PBEsol predicts that Zr3Ti (space group Pmm2, orthorhombic) has a ΔHf of 0.04 eV atom⁻¹.

MACE-MPA-0+D3(BJ) (machine-learned potential) gives Rb2SiGeH6 (space group Pm) a ΔHf of -0.22 eV atom⁻¹.

LDA gives SnGe3O8 (space group Immm, orthorhombic) (remark: doubtful: it includes the strain energy of another functional's geometry) a ΔHf of -2.00 eV atom⁻¹.

r²SCAN predicts that Tl2PbGeBr6 (space group R3) has a ΔHf of -0.98 eV atom⁻¹.

LDA gives Mg4GeSe3S2 (space group Cm, monoclinic) a ΔHf of -1.16 eV atom⁻¹.

SevenNet-l3i5 (machine-learned potential) gives Nb4SiC2Sb (space group P-6m2, hexagonal) a ΔHf of -0.51 eV atom⁻¹.

r²SCAN gives MgCa2SrO4 (space group Cmmm, orthorhombic) a ΔHf of -2.98 eV atom⁻¹.

LDA gives Zr2MoHf3C2N4 (space group Amm2, orthorhombic) (remark: doubtful: it includes the strain energy of another functional's geometry) a ΔHf of -1.69 eV atom⁻¹.

LDA gives Zn4SeTe3 (space group I-42m, tetragonal) a ΔHf of -0.45 eV atom⁻¹.

PBEsol gives Mg4S2SeTe (space group Amm2, orthorhombic) a ΔHf of -1.18 eV atom⁻¹.

SevenNet-0 (machine-learned potential) gives GaCoZnSc (space group F-43m, cubic) a ΔHf of -0.36 eV atom⁻¹.

r²SCAN gives BeRb2O2 (space group I4/mmm, tetragonal) a ΔHf of -1.91 eV atom⁻¹.